DFT results

1. In2Nb3Cl9 (C2/m): r2SCAN meta-GGA band gap pressure coefficient -54.0 meV/GPa, computed band gap volume deformation potential 0.67 eV, computed rate of change of the minimum vertical gap with the natural logarithm of volume 0.71 eV, incompressibility K 12.5 GPa
2. Y2MgN (P63/mmc): r2SCAN meta-GGA Y 4d PDOS per atom integrated over occupied states 1.9, band center ε_4d − E_F of occupied Y states -2.24 eV, N 2p PDOS per atom integrated over occupied states 4.1, band center ε_2p − E_F of occupied N states -3.94 eV
3. ScZr2Ga6 (P6/mmm): r2SCAN meta-GGA zz component of the Sc electric-field-gradient tensor in its principal axis system -0.57 ×10²¹ V/m², η_Q(Sc) 0.00, magnitude of the Sc quadrupole coupling constant 3.05 MHz, highest zero-field quadrupole resonance frequency of the Sc nuclei 0.654 MHz, zz component of the Zr electric-field-gradient tensor in its principal axis system -1.72 ×10²¹ V/m², η_Q(Zr) 0.00
4. La2In2Sn (C2/m): r2SCAN meta-GGA reflectivity for light of wavelength 450 nm 49 %, reflectivity for light of wavelength 550 nm 51 %, reflectivity for light of wavelength 633 nm 50 %, reflectivity for light of wavelength 650 nm 51 %
5. La3Pd2In3 (P-62m): r2SCAN meta-GGA closest La–Pd contact distance 3.09 Å, closest Pd–In contact distance 3.11 Å
6. CdZnTe2 (P3m1): r²SCAN+rVV10 density-of-states mass of conduction electrons 0.11 m_e, effective density of states in the conduction band at 300 K 9.5e+17 per cm³, energy separation between the two lowest conduction bands 0.83 eV, effective hole mass 0.77 m_e, hole DOS mass m_dh 1.3 m_e, effective density of states in the valence band at 300 K 3.6e+19 per cm³
7. Fr2NaLuCl6 (Fm-3m): r²SCAN+rVV10 shifted to the HSE06 gap refractive index n (λ → ∞) 1.72, clamped-ion dielectric permittivity ε(∞) 2.96, index of refraction n for 589 nm light 1.74, Abbe number V_d 46, optical absorption edge at 1 μm⁻¹ (direct transitions only) 6.81 eV, computed onset–gap separation (E_onset − E_gap) 0.08 eV
8. Hg2TlBr (Cmcm): r²SCAN+rVV10 E_f -0.43 eV/atom
9. Cs2Mg3SiAs4 (C222): r²SCAN+rVV10 shifted to the HSE06 gap refractive index n (λ → ∞) 2.62, clamped-ion dielectric permittivity ε(∞) 6.86, index of refraction n for 589 nm light 3.02, long-wavelength refractive-index anisotropy 0.139, refractive-index anisotropy at 589 nm 0.177, optical absorption edge at 1 μm⁻¹ (direct transitions only) 2.10 eV
10. tetradymite-type Hf2PTe2 (R-3m): r²SCAN+rVV10 λ at the reflectance dip 720 nm, reflectance at the dip 29 %
11. CaCu3Al2 (Cmmm): r2SCAN meta-GGA elastic stiffness C11 169 GPa, elastic stiffness C12 54.2 GPa, elastic stiffness C13 51.7 GPa, elastic stiffness C22 139 GPa, elastic stiffness C23 70.9 GPa, elastic stiffness C33 193 GPa
12. Zr8Co2Ru (C2/m): r2SCAN meta-GGA N_4d(E_F) of Zr in states/(eV·Zr atom) 0.69, N_3d(E_F) of Co in states/(eV·Co atom) 0.45, N_4d(E_F) of Ru in states/(eV·Ru atom) 0.33